[DFT (r2SCAN)] Ba(SCN)Cl (P21/m): principal component of the electric field gradient at the barium site = -5.51 ×10²¹ V/m², η of the EFG at Ba = 0.69, magnitude of CQ(Ba) = 31.4 MHz, maximum barium nuclear quadrupole resonance (NQR) frequency = 16.9 MHz, principal component of the electric field gradient at the carbon site = -3.55 ×10²¹ V/m², η of the EFG at C = 0.19
[DFT (r2SCAN)] Cr2FeZnN (P4/mmm): principal component of the electric field gradient at the chromium site = -6.11 ×10²¹ V/m², η of the EFG at Cr = 0.69, magnitude of CQ(Cr) = 22.2 MHz, maximum chromium nuclear quadrupole resonance (NQR) frequency = 11.9 MHz, principal component of the electric field gradient at the iron site = -3.76 ×10²¹ V/m², η of the EFG at Fe = 0.00
[r2SCAN+rVV10] BaIrSb2 (Cmcm): principal component of the electric field gradient at the barium site = -1.75 ×10²¹ V/m², η of the EFG at Ba = 0.99, magnitude of CQ(Ba) = 10.0 MHz, maximum barium nuclear quadrupole resonance (NQR) frequency = 5.75 MHz
[DFT (r2SCAN)] Mg2Co3Si (R-3m): principal component of the electric field gradient at the magnesium site = -0.97 ×10²¹ V/m², η of the EFG at Mg = 0.00, magnitude of CQ(Mg) = 4.68 MHz, maximum magnesium nuclear quadrupole resonance (NQR) frequency = 1.40 MHz, principal component of the electric field gradient at the cobalt site = -1.20 ×10²¹ V/m², η of the EFG at Co = 0.45
[DFT (r2SCAN)] LaAgZn (Pnma): principal component of the electric field gradient at the lanthanum site = 6.43 ×10²¹ V/m², η of the EFG at La = 0.46, magnitude of CQ(La) = 32.1 MHz, maximum lanthanum nuclear quadrupole resonance (NQR) frequency = 6.72 MHz, principal component of the electric field gradient at the silver site = 10.7 ×10²¹ V/m², η of the EFG at Ag = 0.03
[DFT (r2SCAN)] Ba2PtAuZn6 (Fm-3m): principal component of the electric field gradient at the barium site = 0.00 ×10²¹ V/m², principal component of the electric field gradient at the platinum site = 0.00 ×10²¹ V/m², principal component of the electric field gradient at the gold site = 0.00 ×10²¹ V/m², principal component of the electric field gradient at the zinc site = -13.9 ×10²¹ V/m², η of the EFG at Zn = 0.00, magnitude of CQ(Zn) = 41.0 MHz
[DFT (r2SCAN)] WO3 (P63cm): principal component of the electric field gradient at the tungsten site = 16.2 ×10²¹ V/m², η of the EFG at W = 0.93
[r2SCAN+U] Li4NiGeO6 (C2): principal component of the electric field gradient at the nickel site = -0.25 ×10²¹ V/m², η of the EFG at Ni = 0.98, magnitude of CQ(Ni) = 0.975 MHz, maximum nickel nuclear quadrupole resonance (NQR) frequency = 0.560 MHz, principal component of the electric field gradient at the germanium site = 1.48 ×10²¹ V/m², η of the EFG at Ge = 0.31
[r2SCAN+rVV10] Sc5SbTe4 (Immm): principal component of the electric field gradient at the antimony site = 2.57 ×10²¹ V/m², η of the EFG at Sb = 0.33, magnitude of CQ(Sb) = 33.7 MHz, maximum antimony nuclear quadrupole resonance (NQR) frequency = 9.91 MHz
[DFT (r2SCAN)] Y2PtSe (R-3m): principal component of the electric field gradient at the yttrium site = -2.93 ×10²¹ V/m², η of the EFG at Y = 0.00, principal component of the electric field gradient at the selenium site = 0.95 ×10²¹ V/m², η of the EFG at Se = 0.00
[DFT (r2SCAN)] CaMg(TeO3)2 (C2/c): principal component of the electric field gradient at the calcium site = 4.70 ×10²¹ V/m², η of the EFG at Ca = 0.31, magnitude of CQ(Ca) = 4.64 MHz, maximum calcium nuclear quadrupole resonance (NQR) frequency = 0.983 MHz, principal component of the electric field gradient at the magnesium site = 1.76 ×10²¹ V/m², η of the EFG at Mg = 0.44
[DFT (r2SCAN)] ZrRh6Ge3P (P-6m2): principal component of the electric field gradient at the zirconium site = -3.82 ×10²¹ V/m², η of the EFG at Zr = 0.00, magnitude of CQ(Zr) = 16.2 MHz, maximum zirconium nuclear quadrupole resonance (NQR) frequency = 4.87 MHz, principal component of the electric field gradient at the germanium site = 9.29 ×10²¹ V/m², η of the EFG at Ge = 0.63
[DFT (r2SCAN)] SrNiAsH (P4/nmm): principal component of the electric field gradient at the hydrogen site = -0.02 ×10²¹ V/m²
[r2SCAN+U] Li4PbNiO6 (C2): principal component of the electric field gradient at the lead site = 14.2 ×10²¹ V/m², η of the EFG at Pb = 0.02, principal component of the electric field gradient at the nickel site = -0.37 ×10²¹ V/m², η of the EFG at Ni = 0.61, magnitude of CQ(Ni) = 1.44 MHz, maximum nickel nuclear quadrupole resonance (NQR) frequency = 0.765 MHz
[DFT (r2SCAN)] SrCaGa (Pnma): principal component of the electric field gradient at the strontium site = 3.15 ×10²¹ V/m², η of the EFG at Sr = 0.30, magnitude of CQ(Sr) = 23.2 MHz, maximum strontium nuclear quadrupole resonance (NQR) frequency = 3.85 MHz, principal component of the electric field gradient at the calcium site = 0.81 ×10²¹ V/m², η of the EFG at Ca = 0.54
[DFT (r2SCAN)] CaPt2B (P6222): principal component of the electric field gradient at the calcium site = 1.19 ×10²¹ V/m², η of the EFG at Ca = 0.86, magnitude of CQ(Ca) = 1.17 MHz, maximum calcium nuclear quadrupole resonance (NQR) frequency = 0.231 MHz, principal component of the electric field gradient at the boron site = -1.07 ×10²¹ V/m², η of the EFG at B = 0.79
[DFT (r2SCAN)] YScSi2 (Amm2): principal component of the electric field gradient at the yttrium site = -1.91 ×10²¹ V/m², η of the EFG at Y = 0.49, principal component of the electric field gradient at the scandium site = -0.45 ×10²¹ V/m², η of the EFG at Sc = 0.70, magnitude of CQ(Sc) = 2.42 MHz, maximum scandium nuclear quadrupole resonance (NQR) frequency = 0.492 MHz
[DFT (r2SCAN)] Ga8Ge (Fmmm): principal component of the electric field gradient at the germanium site = -6.22 ×10²¹ V/m², η of the EFG at Ge = 0.26, magnitude of CQ(Ge) = 29.5 MHz, maximum germanium nuclear quadrupole resonance (NQR) frequency = 4.89 MHz
[DFT (r2SCAN)] KLuP2S6 (P-1): principal component of the electric field gradient at the potassium site = 0.58 ×10²¹ V/m², η of the EFG at K = 0.36, magnitude of CQ(K) = 0.841 MHz, maximum potassium nuclear quadrupole resonance (NQR) frequency = 0.429 MHz, principal component of the electric field gradient at the lutetium site = 10.6 ×10²¹ V/m², η of the EFG at Lu = 0.26
[r2SCAN+U] CaFeF5 (P21/c): principal component of the electric field gradient at the calcium site = 2.11 ×10²¹ V/m², η of the EFG at Ca = 0.90, magnitude of CQ(Ca) = 2.08 MHz, maximum calcium nuclear quadrupole resonance (NQR) frequency = 0.407 MHz, principal component of the electric field gradient at the iron site = 5.52 ×10²¹ V/m², η of the EFG at Fe = 0.10
[DFT (r2SCAN)] SrLa3Ni (Pm-3m): principal component of the electric field gradient at the strontium site = 0.00 ×10²¹ V/m², principal component of the electric field gradient at the lanthanum site = -8.96 ×10²¹ V/m², η of the EFG at La = 0.00, magnitude of CQ(La) = 44.6 MHz, maximum lanthanum nuclear quadrupole resonance (NQR) frequency = 9.57 MHz, principal component of the electric field gradient at the nickel site = 0.00 ×10²¹ V/m²
[DFT (r2SCAN)] CuAuS4 (P21/m): principal component of the electric field gradient at the copper site = -2.74 ×10²¹ V/m², η of the EFG at Cu = 0.12, magnitude of CQ(Cu) = 14.6 MHz, maximum copper nuclear quadrupole resonance (NQR) frequency = 7.32 MHz
[DFT (r2SCAN)] Zn2InSbO6 (C2/c): principal component of the electric field gradient at the zinc site = 5.64 ×10²¹ V/m², η of the EFG at Zn = 0.33, magnitude of CQ(Zn) = 16.6 MHz, maximum zinc nuclear quadrupole resonance (NQR) frequency = 4.89 MHz, principal component of the electric field gradient at the indium site = 18.3 ×10²¹ V/m², η of the EFG at In = 0.02
[DFT (r2SCAN)] Ce3ZnS6 (Cmc21): principal component of the electric field gradient at the zinc site = -1.71 ×10²¹ V/m², η of the EFG at Zn = 0.02, magnitude of CQ(Zn) = 5.06 MHz, maximum zinc nuclear quadrupole resonance (NQR) frequency = 1.52 MHz